Computed values

Within DFT-HSE06, interstitial Y in diamond cubic Si (Fd-3m) (charge +1, spin 1, about C3v symmetry, nucleus: Y with 10 Si at 2.56 to 2.87 Å, part of the defect and with the most spin) (remark: hardly checked against measurements for such a metal; the ground state is unsure; the orbital term is left out, and may be large; the isotropic part lacks core polarization) is found to have a ⁸⁹Y Fermi contact coupling a_iso of 0.41 MHz and an axial component b of the ⁸⁹Y hyperfine tensor (where A∥ = a + 2b) of 0.65 MHz.
Within rev-vdW-DF2//r2SCAN+rVV10, the reaction CCTBA → Co2(CO)6* + C6H10* (CCTBA = dicobalt hexacarbonyl tert-butylacetylene) on bare Ru(0001) (1.01 nm² cell) (remark: not checked against measurements; other bonds change too) is found to have a reaction energy from the separated reactants to the adsorbed products, with the surface annealed of -6.57 eV.
Within HISS, Se incorporated on the O sublattice in InGaZnO₄ (indium gallium zinc oxide) (P2/m, monoclinic) (cation-ordered structure, O site coordinated by 1 Ga + 3 In, average distance 2.15 Å, total magnetic moment 0 μB for q = +6 and 1 μB for q = +5, metastable configuration for q = +6) (remark: it has rearranged away from the named sites; the same atoms are lower as another defect; one charge is never the lowest (negative U); an unsure charge correction; this method missed its lab check) is found to have a charge-state transition level (+5/+6) referenced to the VBM of 1.59 eV and a charge-state transition level (+5/+6) under the CBM of 2.46 eV.
Within DFT (LDA), ZnO with the sodium chloride structure (stress-free, space group Fm-3m, pseudocubic axes a ≤ b ≤ c, single domain at 0 K and fixed strain) (remark: this method missed its lab check) is found to have an εs along a of 24.1, a static dielectric constant along b of 24.1 and a static permittivity parallel to the c axis of 24.1.
Within r2SCAN+rVV10, the etch step (*O)3Si(NH2) + HF(g) + H2O(g) → (*O)3SiF + H2O(g) + NH3(g) (HF replacing NH2, with H2O as the proton's relay) on α-cristobalite SiO2(101) with 4.9 single silanols per nm² (1.63 nm² cell) is found to have a slab HOMO energy vs. vacuum before the reaction step of -7.45 eV, a lowest unoccupied level of the slab relative to the vacuum level before reaction of -1.41 eV, a vacuum-aligned highest occupied level of the product slab, free of gaseous products of -8.20 eV and a lowest unoccupied eigenvalue of the reacted slab, referenced to the vacuum level, with no gas-phase products present of -1.60 eV.
Within transition-state theory on optB88-vdW//r2SCAN+rVV10, the reaction pyrrole → C4H4N* + H* (by C-H scission) on clean molybdenum (110) surface (1.12 nm² slab cell, gas phase at 10 Pa) (remark: r2SCAN+rVV10 missed its lab check on sticking probabilities) is found to have an Arrhenius Ea of the reaction from the adsorbed state at 250 °C of 0.76 eV, a log10 of the surface reaction rate constant relative to the adsorbed state, k in s⁻¹, T = 250 °C of 6.3, a decadic logarithm of the reverse reaction rate constant, k in s⁻¹, at 250 °C of 3.5 and a log10 of the reaction probability per impingement at T = 250 °C of 0.0.
Within LAK on r2SCAN geometries, an O atom (neighbours Ga at 1.83 Å (which has 5 O), Ga at 1.83 Å (3 O), Zn at 1.90 Å (4 O); 2.94 Å from the defect) at an O vacancy (charge +1; the missing O was bonded to 3 Ga; nearest metals Ga at 1.7 Å, Ga at 1.8 Å, Ga at 1.9 Å, Zn at 3.5 Å and Zn at 3.5 Å) in amorphous phase of In-Ga-Zn-O with 1:3:2 cation stoichiometry (remark: not checked against measurements; a learned potential made the glass; this form is never the stable one in HSE06) is found to have an A_iso(¹⁷O) of -52.1 MHz, a principal value of A(¹⁷O) with the smallest magnitude of -41.7 MHz, a principal value of A(¹⁷O) with the second-largest magnitude of -42.0 MHz and an oxygen-17 principal hyperfine parameter A of largest magnitude of -72.6 MHz.
Within r2SCAN-D4//ωB97X-D3(BJ), H⁻ production by DEA to gas-phase ZrH₃Cl with ZrH₂Cl as the neutral fragment (remark: not checked against measurements; a structure keeps a stray imaginary mode) is found to have a reaction threshold energy from thermochemistry at 0 K of 2.30 eV.